Calculated properties

r²SCAN+rVV10 gives the band of the symmetric N-C stretch of CH3 bonded to N (mixed with the rock of CH3 bonded to N; one mode per cell) at the reacting site after the step O-H* + O-Hf(C5H5)(NMe2)2* → (O)2Hf(C5H5)(NMe2)* + HNMe2 (earlier: HfCp(NMe2)3 binds at O-H and loses NMe2 as HNMe2) on amorphous SiO2 with a surface OH density of 4.1 nm⁻² (cell area 1.5 nm²) (remark: such values missed their lab check in r2SCAN+rVV10; one small patch, and a learned potential made the glass; the product may have lower forms) a vibrational frequency in the harmonic approximation of 926 cm-1 and a harmonic frequency with H replaced by D of 818 cm-1. rev-vdW-DF2 gives palladosilicide (palladium silicide) (remark: counts from a falsely ferromagnetic state of an element) a formation energy of -0.7 eV per atom. Experiment gives it a formation enthalpy of -240.2 kJ/mol. r2SCAN meta-GGA predicts that Si3N4 (P63/m) (β-Si3N4-type structure, in tension along [10-10], other stresses relaxed) has a strain energy at 15% tensile strain of 244.9 meV/atom, a strain energy at 17.5% tensile strain of 327.0 meV/atom, a strain energy at 20% tensile strain of 416.6 meV/atom, a strain energy at 21.2% tensile strain of 463.2 meV/atom, a strain energy at 21.6% tensile strain of 475.3 meV/atom and a strain energy at 21.9% tensile strain of 486.9 meV/atom. rev-vdW-DF2 gives an ordered monolayer of the carboxylic acid C11H5F17O2 (R-COOH → RCOO* + H*, R = 1H,1H,2H,2H-perfluorodecyl, H* on a surface anion) on bare (101) surface of anatase TiO2 (packing density 2.07 molecules/nm², 2 per supercell) (remark: this kind of calculation missed its lab check; such tilts were far too large) a mean θ_tilt (tail axis to surface normal) of 61 degrees. rev-vdW-DF2//r²SCAN+rVV10 gives the removal of one surface atom as ZnCl2(g) on initially bare wurtzite ZnO(10-10) after substituting 2 Cl for each of 4.5 O per nm² (1.34 nm² surface cell) (remark: not checked against measurements; a rebuilt layer, which a real surface needn't reach; an upper bound) an E_rem, lowest value among the sites found, any ligands sourced from the surface of 2.09 eV. r2SCAN meta-GGA predicts that the Hg_Si defect in zincblende Si0.5Ge0.5 (ordered alloy, total magnetic moment 3 μB for q = +1 and 2 μB for q = 0) (remark: the spin is unsure; a lower electronic state was found; one charge would lose its carrier to a band; such barriers missed their lab check, and real ones can be far lower) has a classical barrier for hole capture at charge state 0 (configuration-coordinate diagram) of 0.16 eV and a Marcus barrier height for hole trapping at the defect with charge 0 of 0.17 eV. ωB97M-V//ωB97X-D3(BJ) gives the gas-phase addition MoO2I2 + NH3 → Mo(NH2O)(OH)I2 (remark: not checked against measurements; part of the path wasn't followed, so the barrier may be higher) an enthalpy of the transition state at 298 K relative to the separated reactants for step 2 of 2 on the triplet pathway of 263.6 kJ mol⁻¹. ωB97M-V//ωB97X-D3(BJ) gives gaseous W(CH3O)(OH)Cl2 a ground-state spin multiplicity of 3. r2SCAN meta-GGA predicts that an O atom (neighbours Ga at 1.83 Å (which has 4 O), Zn at 1.89 Å (3 O), Zn at 1.97 Å (4 O); 2.54 Å from the defect) at an O vacancy holding one H (charge -1; as H on metal; the missing O was bonded to 1 Ga and 2 Zn; nearest metals Ga at 1.8 Å, Zn at 2.0 Å, Zn at 2.7 Å, Ga at 3.0 Å and Ga at 3.3 Å) in amorphous InGaZnO4 (cooled at 3 K/ps) (remark: such values missed their lab check; a learned potential made the glass; metals trap two of the electrons, and in HSE06 such forms are almost never as stable as charge +1; includes a lasting rearrangement of the glass) has a ¹⁷O QCC (C_Q) of 5.11 MHz and a quadrupole asymmetry parameter η of 0.63. ωB97M-V//ωB97X-D3(BJ) gives the gas-phase oxidative addition Ru(C2H5)Cp(CO) + SiH2Cl2 → RuH(SiHCl2)(C2H5)Cp(CO) (remark: this method missed its lab check on transition metals' reaction enthalpies; the bond is only partly broken in the product) an enthalpy of reaction at 298 K of -116.8 kJ mol⁻¹, a ΔG_rxn (100 °C, 1 bar) of -48.5 kJ mol⁻¹, a ΔG_rxn (200 °C, 1 bar) of -29.4 kJ mol⁻¹, a ΔG_rxn (300 °C, 1 bar) of -10.4 kJ mol⁻¹ and a ΔG_rxn (400 °C, 1 bar) of 8.5 kJ mol⁻¹. r²SCAN+rVV10 gives Cl-covered AlN(10-10) at a coverage of 6.5 Cl atoms/nm², starting from the clean surface (0.93 nm² surface cell) (remark: a rebuilt layer, which a real surface needn't reach) a mean Bader charge before modification of surface Al bonded to 1 Cl of the added atoms of 2.46 e, an average Bader charge on surface Al atoms with 1 added Cl, after surface modification of 2.49 e, an average backbond length to N before the modification for surface Al bound to 1 of the added Cl (intact backbonds only) of 1.850 Å and a mean interatomic distance along intact Al–N back bonds in the modified surface, for surface Al binding 1 added Cl of 1.871 Å. r²SCAN ΔSCF on r²SCAN+rVV10 geometries gives a surface O atom (bonded to 3 Mg, and to Hf of the adsorbate; 0.1 Å above the adsorbate-free surface's top heavy atom) beside the adsorbed product of the step O-H* + HfCl4 → O-HfCl3* + HCl on hydroxylated (111)-oriented MgO slab with 13.1 bridged OH groups per nm² (adsorbate coverage of 1.09 per nm²) (remark: its lab check passed, but had no case like this; the product may have lower forms) an O 1s binding energy (referenced to the vacuum level of the adsorbate-free surface, calibrated to one measured line) of 532.57 eV, a ΔBE(O 1s) vs. the substrate peak of 0.34 eV, an O 1s XPS shift due to initial-state effects, measured from the substrate's own peak of 0.69 eV and a final-state component of the O 1s CLS (referenced to the substrate line) of -0.35 eV. ωB97X-D3(BJ) gives gaseous GaHMe⁺ (singlet, cation of: hydrido(methyl)gallium) a Hirshfeld partial charge on gallium of 0.92 e, a partial charge (Hirshfeld) of the lone H on central Ga of -0.01 e and a Hirshfeld charge on the CH₃ ligand of 0.09 e. ωB97X-D3(BJ) predicts that gaseous IrCl(OH)⁺ (singlet, cation of: chloro(hydroxo)iridium) (remark: a ground state's spin is unsure) has an Ir–Cl separation of 2.082 Å, an Ir–O separation of 1.756 Å and a θ_Cl-Ir-O of 141 degrees. r²SCAN+rVV10 gives a shorted Hf0.5Zr0.5O2-based FeCAP (Pca21 phase, (001) orientation) with CoSi2(001) electrodes terminated by silicon (8 cation planes across the film, ordered alloy configuration, misfit taken up by straining the fluorite-type CoSi2, abrupt single-domain approximation, P measured from cubic fluorite) (remark: this method missed its lab check; the electrode is strained by up to 5.1%; includes any change in the interface's bonding) a ΔΦ_B for electrons (P away from electrode − P toward electrode) of 0.10 eV, a change in electron Schottky barrier height on polarization reversal, scaled to a thick film (P away from minus toward the electrode) of 0.10 eV and an effective interfacial screening length of 0.008 Å. DD-PBE0 gives substitutional N at the O site in a-InGaZnO with In:Ga:Zn = 2:2:1 (where the host O had one 1.91 Å bond to Zn and three bonds to In of 2.14, 2.18 and 2.25 Å) (remark: a learned potential made the glass; not checked against measurements, and a related check on crystals missed; a single hole may be bound too weakly; one site in one model) a (+/0) donor level below the conduction band of 1.31 eV, a (0/-) acceptor level below the conduction band of 0.95 eV, a (+/0) donor level above the valence band of 2.25 eV and a (0/-) acceptor level above the valence band of 2.61 eV.